{"formula": "monoclinic Al₂BaF₁₀Sr", "sg": "C2, #5", "case": "constrained to the BaSrGa₂F₁₀ lattice", "xc": "HSE06", "theoretical smallest valence-to-conduction band gap at the same k-point [eV]": 8.700}
{"formula": "Cu2MnHfS4", "sg": "I-42m", "case": "-1% biaxial strain in the (010) plane", "xc": "PBEsol", "net spin moment [Bohr magnetons per atom]": 0.00}
{"formula": "WTa2S2Se2Te2", "sg": "P3m1", "xc": "r2SCAN+rVV10", "formation energy from the elements [eV per atom]": -0.65}
{"formula": "Mo4W5", "sg": "P-3m1", "xc": "PBEsol", "DOS within ~0.2 eV of EF [states/eV per atom]": 0.508}